Simulation summary

Q: What does r2SCAN+rVV10//rev-vdW-DF2 give for the dissociation of adsorbed SiO into adsorbed O and Si on the Si-terminated PtSi(011) surface (lattice parameters b < a < c) (remark: the same calculation in rev-vdW-DF2 missed its lab check)?
A: The Ea from the adsorbed reactant is 1.21 eV and the energy of the activated complex relative to the reactant in the gas phase is -1.77 eV.

Task: estimate the rev-vdW-DF2 with HSE06 band edges result for Nb_B in hexagonal BN (chemical potentials referenced to the elemental phases) (remark: not converged with the cell's size; not checked against measurements).
Answer: defect formation energy E^f for a mid-gap Fermi level 5.89 eV and thermodynamically stable charge state at EF = E_VBM + Eg/2 1 e

Q: What does r2SCAN with HSE06 band edges give for Mo_Hf in HfSiO₄ (I4₁/amd) (under the most favourable growth conditions for the dopant, Δμ_Mo = -2.09 eV and Δμ_Hf = -7.4 eV relative to the elemental phases) (remark: an unsure finite-size correction; not checked against measurements)?
A: The formation energy in the -4 charge state with the Fermi level at the valence band maximum is 25.86 eV.

Q: What does DFT-PBEsol give for the band of the bend of OH bonded to two Al (the higher in wavenumber of 2 such; one mode per cell) at the reacting site before the step O-H* + SiH2Cl2 → O-SiH2Cl* + HCl on hydroxylated α-Al2O3(0001), with 15.3 bridging OH per nm² (1.4 nm² cell) (remark: such values missed their lab check in r2SCAN+rVV10)?
A: The vibrational frequency in the harmonic approximation is 906 1/cm.

Q: What does HSE06 (relaxed in HSE06) give for N occupying the oxygen site in a-InGaZnO₄ (O site, original bond lengths 1.83 Å (Ga) and 2.11, 2.18, 2.27 Å (In), Fermi energy at the CBM, relative to ½N₂ and ½O₂) (remark: a learned potential made the glass; not checked against measurements, and a related check on crystals missed; one site in one model)?
A: The formation energy in charge state +1 is 5.69 eV, the formation energy in charge state 0 is 5.08 eV and the formation energy in charge state -1 is 3.82 eV.

Q: What does BEEF-vdW on rescaled rev-vdW-DF2 geometries give for atomic P on the W(110) surface (1.8 P atoms/nm², most stable site) (remark: the same calculation in rev-vdW-DF2 missed its lab check on pure metals)?
A: The phosphorus adsorption energy ΔE_ads referenced to PH₃(g) − 3/2 H₂(g) (negative values are exothermic) is -2.57 eV.

Task: estimate the ωB97M-V//ωB97X-D3(BJ) result for the gas-phase dissociative ionization e⁻ + InMeF → InF⁺ + CH3 + 2 e⁻ (remark: not checked against measurements).
Answer: Eth (thermochemical, 0 K) 10.52 eV

Task: estimate the r2SCAN+rVV10 result for an O vacancy near the interface of nitrided SiO2 on Si(001) (1.1 Å into the Si from interface 1, total charge 0, reaction: Si-Si + H2 → Si-H + H-Si) (remark: one path at one site in one model; not checked against measurements).
Answer: initial-state energy relative to the isolated neutral site and gas-phase H₂ 0.45 eV, transition-state energy relative to the isolated neutral site and gas-phase H₂ 2.26 eV and ΔEFS vs. neutral site + H₂(g) 0.69 eV

Task: estimate the DFT (LDA) result for wurtzite AlN with B on 25% of the cation sites (stress-free, one quasi-random Al36B12N48 cell, lowest unconstrained path found for polarization reversal in 48 formula units) (remark: not checked against measurements).
Answer: energy barrier for polarization reversal 69.8 meV per formula unit

Q: What does B3LYP-D4/C-PCM give for the third transition state in the aqueous cleavage of the Si-N bond of Si(OH)3-NH2 (a cluster model of silicon nitride) by NH2OH (by its O) (3 further explicit waters, etchant at 1 mol/L, associative path; at this point: Si-N breaks)?
A: The Si–N distance to the leaving group is 2.604 angstrom and the absolute value of the imaginary frequency is 77 1/cm.

Task: estimate the ωB97M-V//ωB97X-D3(BJ) result for the gas-phase dissociation WCp(CO) → WCp + CO (remark: not checked against measurements; a ground state's spin is unsure; a structure keeps a stray imaginary mode).
Answer: 0 K bond dissociation energy 2.31 eV

Task: estimate the ωB97M-V/SMD//B3LYP-D4 result for Zr–N bond cleavage in ZrF₃-NHZr(OH)₃ (a cluster model of an oxidized zirconium nitride surface) by OH⁻ in aqueous solution (with 3 extra water molecules treated explicitly, 1 mol L⁻¹ etchant, via hydrolysis) (remark: this method missed its lab check; includes the metal's uptake of water; the metal may hold too few waters; forms with a further bridge, which can be much lower, were left out).
Answer: electronic energy of the pre-reaction complex with respect to the separated reactants -296.0 kJ mol⁻¹, electronic energy of the Zr–N bond-breaking TS with respect to the isolated reactants -237.6 kJ mol⁻¹ and E_elec(PC) rel. to isolated reactants -339.1 kJ mol⁻¹

Task: estimate the DFT-r2SCAN result for a neutral Ir vacancy in Ir (Fm-3m) (remark: not checked against measurements).
Answer: formation enthalpy 1.64 eV

Q: What does B2GP-PLYP-D3(BJ)//ωB97X-D3(BJ) give for gaseous Rh(NMe2)2 (name: bis(dimethylamido)rhodium) (remark: not checked against measurements; a ground state's spin is unsure)?
A: The IE_ad is 7.14 eV and the adiabatic EA is 0.86 eV.

Task: estimate the DFT-r2SCAN result for V_OsV_Al in OsAl (Pm3̄m) (remark: this method missed its lab check on diffusion in compounds; its lowest form is 2 × Os vacancy plus Os on Al's site; uses lower magnetic states in which it wasn't relaxed).
Answer: E_f,eff (300 °C, stoichiometric composition) 3.21 eV

Q: What does PBEsol on r2SCAN geometries give for Va_C (q = 0) in WC (P6̄m2) (rich limits from the elemental reference phases or the onset of spontaneous vacancy formation, neglecting secondary compound phases) (remark: not checked against measurements)?
A: The defect formation energy (W-rich) is 2.16 eV and the defect formation energy (C-rich) is 2.66 eV.

Q: What does CCSD(T)//ωB97X-D3(BJ) give for gaseous ZnEt(SH) (name: ethyl(sulfanyl)zinc) (remark: not checked against measurements)?
A: The ionisation energy (vertical) is 9.43 eV, the IE_ad is 9.12 eV, the adiabatic EA is 0.06 eV and the vertical detachment energy of the anion is 0.96 eV.

Q: What does HSE06 on r2SCAN+rVV10 geometries give for a vacuum-separated Hf₀.₅Zr₀.₅O₂ (112) slab containing 8 cation planes and constructed from the tetragonal structure (space group P42/nmc) (1 O replaced (2 F for each) per 37 Å² surface cell per side, layer-by-layer Hf/Zr ordering, indices of the 3.6 × 3.6 × 5.2 Å bulk cell) (remark: not checked against measurements; the film left that phase as it relaxed, and what it became depends on the search; rough, as the bare film leaves this phase)?
A: The total-energy change per oxygen atom of the bare film replaced by 2 F, with uptake of HF and release of H₂O (exothermic if negative) is -3.070 eV.

Q: What does LAK on r2SCAN geometries give for an In atom (bonded to 5 O at 2.03 to 2.24 Å) in non-crystalline In–Ga–Zn oxide with [In]:[Ga]:[Zn] = 1:2:1 (no defects, quench #3) (remark: such values missed their lab check, which had only other elements; a learned potential made the glass)?
A: The ¹¹⁵In quadrupolar coupling constant C_Q is 189 MHz.

Q: What does LDA on r2SCAN+rVV10 geometries give for Y substituting for Hf at a (011)-oriented head-to-tail 90° domain wall in ferroelectric orthorhombic Hf₀.₅Zr₀.₅O₂ (Pca21) (a twin that exchanges b and c, by the operation (a,c,b), cations ordered in planes that alternate along a, charge -1, defect at (0, 0, 0) of the non-polar parent's cell, one defect per 75 Å² of wall) (remark: not checked against measurements; the periodic cell distorts the wall's potential step; a deeper place may be missing; uncorrected for its images' field, which can attract the wall)?
A: The E_bind (defect–wall, positive when attractive) is 0.073 eV.

Task: estimate the DFT-HSE06 result for carbon vacancies in 4H-SiC (4H polytype, +2 charge state at the carbon h site) (remark: from a small supercell, whose images affect the defect strongly; a lower structure may have been missed; this charge state may not be the stable one).
Answer: silicon–vacancy separation for the 3 closest silicon atoms 1.99 angstrom and radial distance r from the vacancy to its 4th nearest silicon atom 2.04 angstrom

Task: estimate the ωB97M-V/C-PCM//B3LYP-D4 result for cleavage of the Si–O bond in Si(OSiH₃)(CH₃)₂-OSiH₃, a molecular model of low-k organosilicate glass, by the OH⁻ ion in water (associative attack at 1 molar etchant, with 3 more water molecules included explicitly) (remark: this method missed its lab check).
Answer: ΔG‡ at 25 °C (maximum rise in G from the reactants or any prior minimum) 60.7 kJ mol⁻¹ and log10 of the per-bond transition state theory rate in s⁻¹ at 25 °C in 1 M etchant 2.2

Task: estimate the DFT-HSE06 result for an O vacancy near the interface of Al2O3 on GaN(0001) (4.7 Å into the amorphous Al2O3 from interface 2, the N face, (000-1), of GaN against Al2O3, at a site bonded to 3 Al) (remark: one site in one model).
Answer: net spin moment of the cell at charge +1 1 μB, d_min(Al–Al) across the vacancy, q = +1 3.19 angstrom and largest atomic Hirshfeld spin population, on Al, charge state +1 0.29 μB

Task: estimate the DFT-r2SCAN result for the (Hᵢ + Va_O) complex in zincite (ZnO) (total magnetic moment 0 μB for q = +3 and 1 μB for q = +2, metastable configuration at q = +2) (remark: one charge is never the lowest (negative U); the pair isn't bound at some charges; from an extrapolated curve; such values missed their lab check).
Answer: Franck–Condon relaxation energy in charge state +2 after a vertical transition from charge state +3 0.70 eV and Huang-Rhys parameter for charge state +2, from the relaxed geometry of charge state +3 43

Q: What does r2SCAN-D4//ωB97X-D3(BJ) give for the gas-phase protolysis InF3 + N2H4 → In(NH2NH)F2 + HF?
A: The heat of reaction ΔH at 298 K is 34.2 kJ mol⁻¹.

Task: estimate the scalar-relativistic r2SCAN result for an isolated system of one neutral lithium atom and one neutral scandium atom (μ < 0 if Sc is δ−, lowest-energy electronic solution found).
Answer: dipole moment μ at an interatomic distance of 0.3 Å 0.48 D, dipole moment μ at an interatomic distance of 0.35 Å 0.47 D, dipole moment μ at an interatomic distance of 0.4 Å 0.49 D, dipole moment μ at an interatomic distance of 0.45 Å 0.50 D, dipole moment μ at an interatomic distance of 0.5 Å 0.49 D and dipole moment μ at an interatomic distance of 0.6 Å 3.09 D

Q: What does r2SCAN ΔSCF on r2SCAN+rVV10 geometries give for a P atom (in HP; bonded to H, and to 3 Rh of the surface) of reacted PH3 (split into HP (on Rh) and 2 × H (on Rh)) on clean Rh(111) (surface concentration Γ = 1.01 nm⁻²) (remark: not checked against measurements; other products may be lower)?
A: The XPS chemical shift of P 2p3/2 vs. P bonded to 3 H in PH₃(g) (adsorbate-free surface work function added) is -2.62 eV, the initial-state P 2p3/2 CLS vs P bonded to 3 H in PH₃(g), after adding Φ of the adsorbate-free surface is 1.71 eV and the P 2p3/2 binding-energy shift due to final-state effects, relative to phosphorus bonded to 3 hydrogen atoms in gaseous PH₃, after adding the work function of the surface without adsorbates is -4.33 eV.

Task: estimate the CCSD(T)//ωB97X-D3(BJ) result for gaseous Ti(NH2)(NMe2) (name: amido(dimethylamido)titanium) (remark: not checked against measurements; spin-contaminated).
Answer: vertical detachment energy of the anion 0.50 eV

Task: estimate the harmonic transition-state theory on rev-vdW-DF2 result for *Mo(NH₂)I₄ → *Mo(HI)(NH)I₃ on β-Mo₂N(001) (Mo/N termination) (remark: this method missed its lab check on barriers; the program warned about an electronic state; only an estimate, as no saddle converged).
Answer: base-10 logarithm of the reverse reaction rate constant in s⁻¹ at 300 °C 13.0

Q: What does rev-vdW-DF2//r2SCAN+rVV10 give for GeCl₄ on a Si(100)-(2×1) slab whose dimer atoms each carry one H (not dissociated, surface concentration 0.85E14 cm-2) (remark: not checked against measurements; at best metastable, as a reacted form is lower in r2SCAN+rVV10)?
A: The adsorption energy, negative when adsorption is favourable is -0.32 eV.

Q: What does rev-vdW-DF2 give for CHCNC(ads) on IrAl(110) with Al/Ir termination?
A: The q_ads (Bader) is -1.16 e, the ΔWF on adsorption, 1.02 nm² per adsorbate is -0.06 eV and the ω_max of the adsorbate (harmonic) is 3003 1/cm.

Task: estimate the ωB97M-V//ωB97X-D3(BJ) result for the metathesis reaction AlCl₃ + Zn(C₂H₅)₂ → Al(C₂H₅)Cl₂ + Zn(C₂H₅)Cl in the gas phase (remark: not checked against measurements).
Answer: heat of reaction ΔH at 298 K -26.6 kJ mol⁻¹, ΔG of reaction at 100 °C and 1 bar -30.0 kJ mol⁻¹, ΔG of reaction at 200 °C and 1 bar -30.8 kJ mol⁻¹, ΔG of reaction at 300 °C and 1 bar -31.6 kJ mol⁻¹ and ΔG of reaction at 400 °C and 1 bar -32.3 kJ mol⁻¹